First-principles data

- amorphous In2O3, O atom (of a hydroxyl; neighbours In at 2.23 Å (which has 6 O), In at 2.32 Å (6 O), In at 2.33 Å (6 O); H at 0.970 Å; 0.97 Å from the defect) at interstitial H (charge +1; as a hydroxyl; nearest metals In at 2.5 Å, In at 2.6 Å, In at 2.7 Å, In at 2.8 Å and In at 3.0 Å): r2SCAN with half a core hole (remark: such values missed their lab check; a learned potential made the glass) change in oxygen K-edge X-ray absorption onset energy from that of the same atom without the defect 2.33 eV, O K-edge XAS spectral centroid relative to that of the same atom in the absence of the defect 1.31 eV
- a-InZnO (In:Zn = 1:1), O atom (of a hydroxyl; neighbours In at 2.12 Å (which has 5 O), In at 2.16 Å (5 O), Zn at 2.46 Å (5 O); H at 1.040 Å; 1.04 Å from the defect) at interstitial H (charge +1; as a hydroxyl; nearest metals Zn at 2.4 Å, In at 2.5 Å, Zn at 2.6 Å, In at 2.7 Å and Zn at 2.7 Å): r2SCAN with half a core hole (remark: such values missed their lab check; a learned potential made the glass; includes a lasting rearrangement of the glass) change in oxygen K-edge X-ray absorption onset energy from that of the same atom without the defect 1.59 eV, O K-edge XAS spectral centroid relative to that of the same atom in the absence of the defect 1.93 eV
- a-InZnO (In:Zn = 1:3), O atom (neighbours Zn at 1.94 Å (which has 4 O), Zn at 1.98 Å (4 O), Zn at 1.99 Å (5 O), Zn at 2.15 Å (4 O); 3.55 Å from the defect) at an O vacancy (charge 0; the missing O was bonded to 4 Zn; nearest metals Zn at 1.5 Å, Zn at 1.9 Å, Zn at 2.2 Å, Zn at 2.3 Å and Zn at 3.3 Å): r2SCAN with half a core hole (remark: such values missed their lab check; a learned potential made the glass; includes a lasting rearrangement of the glass) change in oxygen K-edge X-ray absorption onset energy from that of the same atom without the defect -0.16 eV, O K-edge XAS spectral centroid relative to that of the same atom in the absence of the defect 0.01 eV
- low-density amorphous InGaZnO4 (5.24 g/cm³), O atom (of a hydroxyl; neighbours Ga at 1.84 Å (which has 4 O), Zn at 2.00 Å (4 O); H at 0.982 Å; 0.98 Å from the defect) at interstitial H (charge +1; as a hydroxyl; nearest metals Ga at 2.3 Å, Zn at 2.6 Å, Zn at 2.8 Å, Ga at 3.3 Å and In at 3.5 Å): LAK with a full core hole on r2SCAN geometries (remark: such values missed their lab check; a learned potential made the glass) change in oxygen K-edge X-ray absorption onset energy from that of the same atom without the defect 2.00 eV, O K-edge XAS spectral centroid relative to that of the same atom in the absence of the defect 0.94 eV
- amorphous phase of In-Ga-Zn-O with 2:1:1 cation stoichiometry, O atom (neighbours Ga at 1.82 Å (which has 4 O), Zn at 1.88 Å (4 O), Zn at 2.01 Å (4 O), Ga at 2.22 Å (5 O); 3.53 Å from the defect) at an O vacancy (charge +2; the missing O was bonded to 2 In and 2 Zn; nearest metals Zn at 1.8 Å, Zn at 2.1 Å, In at 2.3 Å, In at 2.7 Å and Ga at 3.3 Å): r2SCAN with half a core hole (remark: such values missed their lab check; a learned potential made the glass; includes a lasting rearrangement of the glass) change in oxygen K-edge X-ray absorption onset energy from that of the same atom without the defect 0.13 eV, O K-edge XAS spectral centroid relative to that of the same atom in the absence of the defect 0.62 eV
- amorphous Ga2O3, O atom (neighbours Ga at 1.87 Å (which has 5 O), Ga at 1.89 Å (5 O), Ga at 1.89 Å (4 O); 2.71 Å from the defect) at an O vacancy (charge +2; the missing O was bonded to 3 Ga; nearest metals Ga at 1.9 Å, Ga at 2.1 Å, Ga at 2.3 Å, Ga at 3.0 Å and Ga at 3.1 Å): LAK with a full core hole on r2SCAN geometries (remark: such values missed their lab check; a learned potential made the glass; includes a lasting rearrangement of the glass) change in oxygen K-edge X-ray absorption onset energy from that of the same atom without the defect -0.32 eV, O K-edge XAS spectral centroid relative to that of the same atom in the absence of the defect 0.13 eV
- amorphous phase of In-Ga-Zn-O with 1:1:4 cation stoichiometry, O atom (of a hydroxyl; neighbours Zn at 2.00 Å (which has 4 O), Zn at 2.03 Å (4 O), Zn at 2.08 Å (6 O); H at 1.002 Å; 1.0 Å from the defect) at interstitial H (charge +1; as a hydroxyl; nearest metals Zn at 2.4 Å, Zn at 2.4 Å, Zn at 2.5 Å, Zn at 2.7 Å and Zn at 2.8 Å): r2SCAN with half a core hole (remark: such values missed their lab check; a learned potential made the glass) change in oxygen K-edge X-ray absorption onset energy from that of the same atom without the defect 1.85 eV, O K-edge XAS spectral centroid relative to that of the same atom in the absence of the defect 1.65 eV
- amorphous phase of In-Ga-Zn-O with 4:2:3 cation stoichiometry, O atom (of a hydroxyl; neighbours In at 2.23 Å (which has 5 O), In at 2.26 Å (6 O), In at 2.31 Å (5 O); H at 0.995 Å; 1.0 Å from the defect) at interstitial H (charge +1; as a hydroxyl; nearest metals In at 2.6 Å, In at 2.6 Å, In at 2.7 Å, Ga at 2.8 Å and In at 3.0 Å): r2SCAN with half a core hole (remark: such values missed their lab check; a learned potential made the glass) change in oxygen K-edge X-ray absorption onset energy from that of the same atom without the defect 2.01 eV, O K-edge XAS spectral centroid relative to that of the same atom in the absence of the defect 1.38 eV
- amorphous In-Ga-Zn oxide (In:Ga:Zn = 2:1:2), O atom (neighbours In at 2.03 Å (which has 4 O), In at 2.12 Å (5 O), In at 2.25 Å (5 O), In at 2.30 Å (6 O); 1.85 Å from the defect) at an O vacancy (charge +2; the missing O was bonded to 2 In and 1 Zn; nearest metals In at 2.3 Å, In at 2.4 Å, Zn at 2.8 Å, In at 2.8 Å and In at 3.1 Å): r2SCAN with a full core hole (remark: such values missed their lab check; a learned potential made the glass) change in oxygen K-edge X-ray absorption onset energy from that of the same atom without the defect 0.18 eV, O K-edge XAS spectral centroid relative to that of the same atom in the absence of the defect 0.06 eV
- amorphous phase of In-Ga-Zn-O with 3:1:1 cation stoichiometry, O atom (of a hydroxyl; neighbours In at 2.20 Å (which has 5 O), In at 2.21 Å (6 O), In at 2.38 Å (6 O); H at 1.009 Å; 1.01 Å from the defect) at interstitial H (charge +1; as a hydroxyl; nearest metals In at 2.6 Å, In at 2.6 Å, In at 2.8 Å, In at 2.9 Å and In at 3.1 Å): LAK with a full core hole on r2SCAN geometries (remark: such values missed their lab check; a learned potential made the glass) change in oxygen K-edge X-ray absorption onset energy from that of the same atom without the defect 2.07 eV, O K-edge XAS spectral centroid relative to that of the same atom in the absence of the defect 1.30 eV
- amorphous phase of In-Ga-Zn-O with 1:3:2 cation stoichiometry, O atom (neighbours Ga at 1.85 Å (which has 4 O), Ga at 1.94 Å (4 O), Ga at 1.98 Å (4 O); 2.43 Å from the defect) at an O vacancy (charge +2; the missing O was bonded to 2 In and 1 Ga; nearest metals Ga at 2.0 Å, Ga at 2.4 Å, In at 2.4 Å, In at 3.0 Å and Ga at 3.0 Å): LAK with a full core hole on r2SCAN geometries (remark: such values missed their lab check; a learned potential made the glass; includes a lasting rearrangement of the glass) change in oxygen K-edge X-ray absorption onset energy from that of the same atom without the defect 0.10 eV, O K-edge XAS spectral centroid relative to that of the same atom in the absence of the defect -0.50 eV
- amorphous phase of In-Ga-Zn-O with 1:3:6 cation stoichiometry, O atom (neighbours Zn at 1.88 Å (which has 4 O), Zn at 1.99 Å (4 O), Zn at 2.03 Å (4 O), Zn at 2.09 Å (4 O); 3.8 Å from the defect) at an O vacancy (charge 0; the missing O was bonded to 2 Ga and 2 Zn; nearest metals Ga at 1.4 Å, Ga at 1.6 Å, Zn at 2.1 Å, Zn at 2.5 Å and Zn at 3.3 Å): r2SCAN with half a core hole (remark: such values missed their lab check; a learned potential made the glass) change in oxygen K-edge X-ray absorption onset energy from that of the same atom without the defect 0.04 eV, O K-edge XAS spectral centroid relative to that of the same atom in the absence of the defect 0.15 eV
- amorphous phase of In-Ga-Zn-O with 1:2:1 cation stoichiometry, O atom (neighbours Ga at 1.81 Å (which has 4 O), Zn at 1.95 Å (4 O), In at 2.28 Å (4 O); 3.19 Å from the defect) at an O vacancy (charge 0; the missing O was bonded to 1 In and 2 Ga; nearest metals Ga at 1.4 Å, In at 1.7 Å, Ga at 2.9 Å, Zn at 3.3 Å and Ga at 3.4 Å): LAK with a full core hole on r2SCAN geometries (remark: such values missed their lab check; a learned potential made the glass) change in oxygen K-edge X-ray absorption onset energy from that of the same atom without the defect -0.46 eV, O K-edge XAS spectral centroid relative to that of the same atom in the absence of the defect 0.04 eV
- amorphous phase of In-Ga-Zn-O with 5:1:3 cation stoichiometry, O atom (neighbours In at 2.04 Å (which has 5 O), In at 2.04 Å (5 O), In at 2.13 Å (6 O); 2.35 Å from the defect) at an O vacancy (charge +2; the missing O was bonded to 3 In and 1 Zn; nearest metals In at 2.3 Å, In at 2.7 Å, Zn at 2.7 Å, In at 2.8 Å and In at 3.4 Å): LAK with a full core hole on r2SCAN geometries (remark: such values missed their lab check; a learned potential made the glass; includes a lasting rearrangement of the glass) change in oxygen K-edge X-ray absorption onset energy from that of the same atom without the defect -0.44 eV, O K-edge XAS spectral centroid relative to that of the same atom in the absence of the defect 0.30 eV
- amorphous phase of In-Ga-Zn-O with 3:1:2 cation stoichiometry, O atom (of a hydroxyl; neighbours Zn at 1.94 Å (which has 4 O), Zn at 2.11 Å (4 O), In at 2.30 Å (6 O); H at 0.975 Å; 0.98 Å from the defect) at interstitial H (charge +1; as a hydroxyl; nearest metals Zn at 2.3 Å, Zn at 2.5 Å, Zn at 2.5 Å, In at 2.6 Å and In at 2.7 Å): r2SCAN with half a core hole (remark: such values missed their lab check; a learned potential made the glass) change in oxygen K-edge X-ray absorption onset energy from that of the same atom without the defect 2.14 eV, O K-edge XAS spectral centroid relative to that of the same atom in the absence of the defect 1.41 eV
- amorphous In-Ga-Zn oxide (In:Ga:Zn = 4:1:1), O atom (neighbours Zn at 1.98 Å (which has 5 O), In at 2.13 Å (4 O), In at 2.16 Å (6 O), In at 2.22 Å (6 O); 2.96 Å from the defect) at an O vacancy (charge 0; the missing O was bonded to 2 In, 1 Ga and 1 Zn; nearest metals Ga at 1.3 Å, In at 2.0 Å, In at 2.4 Å, Zn at 2.5 Å and In at 3.5 Å): r2SCAN with a full core hole (remark: such values missed their lab check; a learned potential made the glass) change in oxygen K-edge X-ray absorption onset energy from that of the same atom without the defect -0.57 eV, O K-edge XAS spectral centroid relative to that of the same atom in the absence of the defect 0.18 eV
- a-InGaO (In:Ga = 1:1), O atom (neighbours In at 2.16 Å (which has 6 O), In at 2.16 Å (6 O), In at 2.22 Å (5 O), In at 2.32 Å (4 O); 3.7 Å from the defect) at an O vacancy (charge 0; the missing O was bonded to 4 In; nearest metals In at 1.7 Å, In at 2.1 Å, In at 2.5 Å, In at 2.6 Å and Ga at 3.8 Å): r2SCAN with a full core hole (remark: such values missed their lab check; a learned potential made the glass; includes a lasting rearrangement of the glass) change in oxygen K-edge X-ray absorption onset energy from that of the same atom without the defect 0.08 eV, O K-edge XAS spectral centroid relative to that of the same atom in the absence of the defect 0.02 eV